Computed values

Calculations on a fluorine–nitrogen defect pair (F_O–N_O) in hexagonal lanthanum oxide (P-3m1, trigonal) (charge -2, at a 6-fold site of O and a 4-fold site of O, C1 symmetry, local vibrational mode: the only one) with HSE06 at r²SCAN's lattice (remark: its lab check passed, but had no case like this; may lie within the host's longitudinal optical band) yield a harmonic wavenumber (70-site cell, one k-point) of 613 cm-1.
Calculations on a carbon–hafnium defect pair (C_O–Hf_Zr) in baddeleyite (zirconia) (charge +4, at a 3-fold site of O, C1 symmetry, local vibrational mode: the 3rd highest of 3) with RPBE at r²SCAN's lattice (remark: its lab check passed, but had no case like this; the structure may be metastable in r2SCAN; may lie within the host's longitudinal optical band) yield a harmonic wavenumber of 832 cm-1.
With rev-vdW-DF2, we obtain for the band of the O-H stretch of hydrogen-bonded OH bonded to Si (one mode per cell) at the reacting site after the step O-HfI3* + H2S → O-HfI2(SH)* + HI (earlier: HfI4 binds at O-H and loses I as HI) on low-cristobalite SiO2(101) (single-silanol coverage: 4.9 nm⁻²) (slab model with a cell area of 1.6 nm²) (remark: such values missed their lab check in r2SCAN+rVV10; the product may have lower forms) a harmonic wavenumber of 3277 cm-1.
Calculations on N on S's site next to a vacancy of S in 2H-WS2 (P63/mmc) (2H polytype, at the measured lattice, charge +1, C3v symmetry, local vibrational mode: the highest of 2, 2-fold degenerate) with HSE06 yield a harmonic wavenumber of 759 cm-1.
Calculations on N on O's site next to Si on Hf's site in HfZrO4 (Pc) (polar orthorhombic phase, Hf and Zr in alternate (001) planes, charge +2, at a 4-fold site of O, C1 symmetry, local vibrational mode: the 2nd highest of 4) with PBEsol at r²SCAN's lattice (remark: its lab check passed, but had no case like this) yield a harmonic wavenumber of 882 cm-1.
Calculations on the band of the symmetric Co-Mo stretch of Mo bonded to three Cl, five Co and O (mixed with the motion of the slab's own bonds; one mode per cell) at the reacting site after the step MoOCl4 → MoOCl3* + Cl* on clean Co(0001) (slab model with a cell area of 0.8 nm²) with PBEsol (remark: such values missed their lab check in r2SCAN+rVV10; the product may have lower forms; less sure, as it couples to atoms that were held) yield a harmonic wavenumber of 343 cm-1.
With rev-vdW-DF2, we obtain for the band of the Si-H stretch of SiH bonded to three Si (one mode per cell) at the reacting site after the step SiH2Cl2(g) → SiH2Cl* + Cl* (at two neighbouring top atoms (bare Si and bare Si)) on otherwise H-covered Si(111) (1.2 nm² cell) (remark: the product may have lower forms) a harmonic wavenumber of 2103 cm-1.
With r2SCAN, we obtain for a gallium–nitrogen defect pair (Ga_In–N_O) in bixbyite indium oxide (charge +2, C1 symmetry, local vibrational mode: the 2nd highest of 2, mainly a stretch of Ga-N) (remark: its lab check passed, but had no case like this; may lie within the host's longitudinal optical band) a harmonic wavenumber of 635 cm-1.
With RPBE at r²SCAN's lattice, we obtain for an arsenic–boron defect pair (As_Ga–B_Ga) in gallium arsenide (GaAs) (charge +2, Cs symmetry, local vibrational mode: the highest of 3) a harmonic wavenumber (64-site cell, one k-point) of 542 cm-1.
Calculations on the band of the symmetric W-C stretch of C bonded to O and W (one mode per cell) at the reacting site before the step W(CO)5* → W(CO)4* + CO* (earlier: W(CO)6 dissociates at its bond to CO) on clean Ru(0001) (slab model with a cell area of 1.0 nm²) with r²SCAN+rVV10 (remark: such values missed their lab check in r2SCAN+rVV10) yield a harmonic wavenumber of 439 cm-1.
With r2SCAN, we obtain for a calcium–silicon defect pair (Ca_Ga–Si_Ga) in gallium nitride (GaN) (charge 0, C1 symmetry, local vibrational mode: the 5th highest of 9, mostly of atoms other than the defect's Si, in a phonon gap) (remark: its lab check passed, but had no case like this) a harmonic wavenumber of 522 cm-1.
With r2SCAN, we obtain for an oxygen–oxygen defect pair (O_P–O_P) in indium phosphide (InP) (charge +2, C2v symmetry, local vibrational mode: the 6th highest of 6, shared by the defect's O and O, in a phonon gap) (remark: its lab check passed, but had no case like this; the structure may be metastable in r2SCAN) a harmonic wavenumber of 223 cm-1 and a harmonic wavenumber (¹⁸O in place of ¹⁶O at both of the defect's O) of 214 cm-1.
With r²SCAN+rVV10, we obtain for the band of the bend of OH bonded to Si (mixed with the Si-O stretch of OH bonded to Si; motion of the slab's own bonds; 2 modes per cell) at the reacting site after the step O-H* + SiMe3(NMe2) → O-SiMe3* + HNMe2 on Si0.5Ge0.5(100), with OH on each dimer's Si and H on its Ge, on alternate sides of the row (1.2 nm² cell) (remark: one random arrangement of the alloy; the product may have lower forms) a harmonic wavenumber (intensity-weighted mean) of 902 cm-1 and a harmonic wavenumber with D in place of H of 778 cm-1.
With r²SCAN+rVV10, we obtain for the band of the antisymmetric Si-C stretch of CH3 bonded to Si (mixed with the rock of CH3 bonded to Si; skeletal bend at Si bonded to two C and two N; the higher in wavenumber of 2 such; one mode per cell) at the reacting site after the step N-H* + SiMe3(NMe2) → N-SiMe2(NMe2)* + CH4 on β-Si3N4(0001) with 6.0 NH2 and 6.0 NH per nm² (1.5 nm² cell) (remark: such values missed their lab check in r2SCAN+rVV10; the product may have lower forms) a harmonic wavenumber of 785 cm-1 and a harmonic wavenumber with D in place of H of 695 cm-1.
Calculations on the band of the O-H stretch of hydrogen-bonded OH bonded to two Hf (the 3rd highest in wavenumber of 3 such; one mode per cell) at the reacting site after the step O-H* + TaCl5 → O-TaCl4* + HCl on hydroxylated (-111)-oriented monoclinic HfO2 surface with 2.3 × 10¹⁴ terminal and 2.3 × 10¹⁴ bridging OH per cm² (slab model with a cell area of 1.3 nm²) with rev-vdW-DF2 (remark: such values missed their lab check in r2SCAN+rVV10; the product may have lower forms) yield a harmonic wavenumber of 2891 cm-1.
With r2SCAN, we obtain for Si on Hf's site next to Si on Hf's site in HfSiO4 (I41/amd) (charge +2, C1 symmetry, local vibrational mode: the highest of 4 found about its light atoms, in a phonon gap) (remark: its lab check passed, but had no case like this; further local modes may be missing) a harmonic wavenumber of 753 cm-1 and a harmonic wavenumber (³⁰Si in place of ²⁸Si at both of the defect's Si) of 748 cm-1.
Calculations on the band of the rock of CH3 bonded to C (mixed with the twist of CH2 bonded to C and Zn; the higher in wavenumber of 2 such; one mode per cell) at the reacting site after the step O-SiMe3* + ZnEt2 → O-ZnEt* + SiMe3Et (earlier: SiMe3(NMe2) binds at O-H and loses NMe2 as HNMe2) on α-Al2O3(0001) (hydroxylated, bridging OH: 15.3 nm⁻²) (slab model with a cell area of 1.4 nm²) with PBEsol (remark: such values missed their lab check in r2SCAN+rVV10; another conformer than in r2SCAN+rVV10; the product may have lower forms) yield a harmonic wavenumber of 1202 cm-1.
Calculations on the band of the Si-O stretch of O bonded to Ga and Si (one mode per cell) at the reacting site before the step O-H* + O-Si(SiCl3)Cl2* → (O)2Si(SiCl3)Cl* + HCl (earlier: Si2Cl6 binds at O-H and loses Cl as HCl; SiCl3 = trichlorosilyl) on amorphous InGaZnO4 surface model (OH coverage = 6.9 nm⁻²) (slab model with a cell area of 1.2 nm²) with r²SCAN+rVV10 (remark: such values missed their lab check in r2SCAN+rVV10; one small patch, and a learned potential made the glass) yield a harmonic wavenumber of 1053 cm-1 and a harmonic wavenumber with D in place of H of 1053 cm-1.
With PBEsol at r²SCAN's lattice, we obtain for a vacancy of O next to interstitial H in tetragonal SrTiO3 (I4/mcm) (charge +1, Cs but nearly C2v symmetry, local vibrational mode: the highest of 3) (remark: the perfect host has unstable modes in r2SCAN; the H fills the vacancy; rough, as the stretch pulls hard on its neighbours) a harmonic wavenumber (70-site cell, one k-point) of 1225 cm-1.
With r2SCAN, we obtain for a chlorine–phosphorus defect pair (Cl_Te–P_Te) in zinc telluride (ZnTe) (charge 0, Cs symmetry, local vibrational mode: the 9th highest of 9, mostly of atoms other than the defect's P and Cl, in a phonon gap) (remark: its lab check passed, but had no case like this) a harmonic wavenumber of 145 cm-1.
With rev-vdW-DF2, we obtain for the band of the umbrella of CH3 bonded to Al (one mode per cell) at the reacting site after the step AlMe3 → AlMe2* + Me* on clean Rh(111) (slab model with a cell area of 1.0 nm²) (remark: such values missed their lab check in r2SCAN+rVV10; the product may have lower forms) a harmonic wavenumber of 1167 cm-1.
Calculations on a hydrogen–hydrogen defect pair (H_i–H_i) in bixbyite yttrium oxide (charge 0, C1 symmetry, local vibrational mode: the highest of 6, mainly a stretch of O-H) with RPBE at r²SCAN's lattice (remark: the structure may be metastable in r2SCAN) yield a harmonic wavenumber of 3317 cm-1.
Calculations on a chlorine–nitrogen defect pair (Cl_S–N_S) in molybdenite (molybdenum disulfide) (P63/mmc, hexagonal) (2H polytype, at the measured lattice, charge -1, Cs symmetry, local vibrational mode: the 3rd highest of 4) with HSE06 yield a harmonic wavenumber of 552 cm-1.
With HSE06 at r²SCAN's lattice, we obtain for a vanadium substitutional on silicon next to the hydrogen interstitial in 4H-silicon carbide (P63mc, hexagonal) (4H polytype, charge -1, nearly C3v symmetry, local vibrational mode: the 2nd highest of 3) a harmonic wavenumber of 1248 cm-1.
Calculations on an aluminum–nitrogen defect pair (Al_Zn–N_Se) in zinc selenide (ZnSe) (charge 0, C3v symmetry, local vibrational mode: the 3rd highest of 4) with RPBE at r²SCAN's lattice yield a harmonic wavenumber (64-site cell, one k-point) of 327 cm-1.
Calculations on B on Mg's site next to N on O's site in MgO (Fm-3m) (charge 0, Cs symmetry, local vibrational mode: the 3rd highest of 4) with PBEsol at r²SCAN's lattice (remark: its lab check passed, but had no case like this) yield a harmonic wavenumber of 804 cm-1.
Calculations on an oxygen substitutional on arsenic (O_As) in aluminum arsenide (AlAs) (charge +1, C3v symmetry, local vibrational mode: the 2nd highest of 5) with RPBE at r²SCAN's lattice (remark: the structure may be metastable in r2SCAN; may lie within the host's longitudinal optical band) yield a harmonic wavenumber (64-site cell, one k-point) of 405 cm-1.
Calculations on Be on Ga's site next to Si on Ga's site in beta-Ga2O3 (C2/m) (charge 0, at a 4-fold site of Ga, C1 symmetry, local vibrational mode: the highest of 4, mainly a stretch of O-Si) with r2SCAN (remark: its lab check passed, but had no case like this) yield a harmonic wavenumber of 904 cm-1, a harmonic wavenumber (³⁰Si in place of ²⁸Si at the defect's Si) of 892 cm-1 and a harmonic wavenumber (¹⁸O in place of ¹⁶O at an O 1.64 Å from the defect's Si) of 888 cm-1.
With RPBE, we obtain for a bismuth–silicon defect pair (Bi_Ge–Si_Ge) in germanium (Ge) (at the measured lattice, charge +1, C3v symmetry, local vibrational mode: the 2nd highest of 2, mainly a stretch of Bi-Si) a harmonic wavenumber (64-site cell, one k-point) of 329 cm-1.
With r²SCAN+rVV10, we obtain for a gain peak (mostly the antisymmetric N-C stretch of CH3 bonded to N) in the infrared difference spectrum (after less before, reacting groups only, field normal to the surface, 20 cm-1 line width) of the step Hf(NMe2)4 → Hf(NMe2)3* + NMe2* on clean Ir(111) (slab model with a cell area of 1.0 nm²) (remark: such values missed their lab check in r2SCAN+rVV10; the product may have lower forms) a harmonic wavenumber of 1168 cm-1.
Calculations on the band of the bend of NH bonded to three Al (the 3rd highest in wavenumber of 3 such; 2 modes per cell) at the reacting site after the step N-H* + N-Hf(NH2)3* → (N)2Hf(NH2)2* + NH3 (earlier: HfCl4 binds at N-H and loses Cl as HCl, then NH3 replaces the grafted group's Cl with NH2, releasing HCl (three times)) on AlN(10-10) slab with a single H adsorbed on every top-layer N and a single NH2 on every top-layer Al (slab model with a cell area of 0.9 nm²) with PBEsol (remark: the product may have lower forms) yield a harmonic wavenumber (intensity-weighted mean) of 903 cm-1.
Calculations on a silicon–hydrogen defect pair (Si_Al–H_i) in rhombohedral lanthanum aluminate (charge 0, C1 symmetry, local vibrational mode: the 2nd highest of 3) with r2SCAN (remark: may depend on the cell's size and k-points) yield a harmonic wavenumber of 1370 cm-1, a harmonic wavenumber (D in place of the defect's H) of 994 cm-1 and a harmonic wavenumber (¹⁸O in place of ¹⁶O at an O 1.99 Å from the defect's H) of 1367 cm-1.